First-principles data

Zn2HgSe3 (I212121) | OFR2 | ΔEf -0.4 eV atom⁻¹
rhombohedral ordered In0.75Ga0.25Sb (R3m, no. 160) | PET-OMat-S (machine-learned potential) | ΔEf -0.1 eV atom⁻¹
hexagonal Ti2RuPtGa2 (P-6m2, no. 187) | r2SCAN | ΔEf -0.7 eV atom⁻¹
monoclinic Al2Hf2O7 (C2/m, no. 12) | r2SCAN+D3(BJ)-ATM | ΔEf -3.3 eV atom⁻¹
CaAgSeI (R-3m) | LDA | ΔEf -1.3 eV atom⁻¹
ReRuRhGe (F-43m) | MACE-MPA-0 (machine-learned potential) | ΔEf 0.3 eV atom⁻¹
orthorhombic Sr2CuPdAl6 (Amm2, no. 38) | PBEsol | ΔEf -0.4 eV atom⁻¹
Ga3AlP2Sb2 (P3m1) | MS-PBEl | ΔEf -0.2 eV atom⁻¹
hexagonal Ti4CdC2P (P-6m2, no. 187) | HSE06 | ΔEf -0.9 eV atom⁻¹
Cd2Zn5O7 (R3m) | r2SCAN-L (remark: doubtful: it includes the strain energy of another functional's geometry) | ΔEf -1.4 eV atom⁻¹
rhombohedral YNiSi2 (R-3m, no. 166) | PET-OMat-S (machine-learned potential) | ΔEf -0.8 eV atom⁻¹
monoclinic ordered GaSe0.5S0.5 (Cm, no. 8) | r2SCAN+D3(BJ) | ΔEf -0.7 eV atom⁻¹
rhombohedral Ir3Se8 (R-3, no. 148) | PBEsol | ΔEf -0.3 eV atom⁻¹
hexagonal ruthenium monoboride (RuB) (P6_3/mmc, no. 194) | PBEsol | ΔEf -0.3 eV atom⁻¹
rhombohedral GaAlNAs (R3m, no. 160) | rev-vdW-DF2 (remark: doubtful: it includes the strain energy of another functional's geometry) | ΔEf -0.3 eV atom⁻¹
tetragonal TaCo2Cu (P4/mmm, no. 123) | RPA@r2SCAN | ΔEf -0.1 eV atom⁻¹
BiSb3Te4Br4 (Cm) | r2SCAN+D4 (remark: doubtful: it includes the strain energy of another functional's geometry) | ΔEf -0.5 eV atom⁻¹
trigonal Au2Al3 (P-3m1, no. 164) | r2SCAN | ΔEf -0.4 eV atom⁻¹
trigonal Pb2Be2SSe3 (P3m1, no. 156) | PET-OMAD-S (machine-learned potential) | ΔEf -0.5 eV atom⁻¹
CdHg2Zn2Se5 (Imm2) | PET-OMAD-S (machine-learned potential) | ΔEf -0.4 eV atom⁻¹
orthorhombic Ba2Mg2Al5Ga (C222, no. 21) | MACE-MPA-0 (machine-learned potential) | ΔEf -0.2 eV atom⁻¹
triclinic AgInSnTeSe3 (P1, no. 1) | MACE-MPA-0+D3(BJ) (machine-learned potential) | ΔEf -0.3 eV atom⁻¹
monoclinic BiRhI6 (C2, no. 5) | LDA (remark: doubtful: it includes the strain energy of another functional's geometry) | ΔEf -0.7 eV atom⁻¹
monoclinic Zr3TiP2Te4 (Pm, no. 6) | MACE-MPA-0 (machine-learned potential) (remark: doubtful: it includes the strain energy of another functional's geometry) | ΔEf -1.1 eV atom⁻¹